compound	symmetry	functional	result
HfTi5C3N3	#99	PET-MAD-S 1.6 (machine-learned potential)	bulk modulus 250 GPa
LiHfRhSn	#216	r2SCAN	hole mass (harmonic mean over directions) 0.557 m_e
LiAl2TaO6	#58	PBEsol	lowest optical phonon at the zone centre (negative if imaginary) -280.2 cm⁻¹; mean electronic relative permittivity 4.033; long-wavelength refractive index (mean over directions) 2.008
Nb3Co	Pm-3n	PBEsol+DMFT	largest lasting moment of a d shell in the paramagnet 0.262 μB; largest instantaneous moment of a d shell 1.738 μB; mass enhancement of the quasiparticles 1.289